DFT results

According to r²SCAN molecular dynamics, the recoil ejection of O from the surface of clean Al(100) + 3.1 O/nm² (PKA: outermost O with 3 O–Al bonds to the surface, E_PKA = 10.07 eV, direction: outward normal, cell: 1.27 nm², temperature: 0 K, one trajectory) has a restoring force F acting on the recoiling O atom at 4.98 fs of 4.09 eV/Å, a restoring force F acting on the recoiling O atom at 10.54 fs of 5.22 eV/Å, a restoring force F acting on the recoiling O atom at 16.14 fs of 3.84 eV/Å, a restoring force F acting on the recoiling O atom at 24.48 fs of 1.81 eV/Å, a restoring force F acting on the recoiling O atom at 34.44 fs of 1.25 eV/Å and a restoring force F acting on the recoiling O atom at 44.01 fs of 0.87 eV/Å.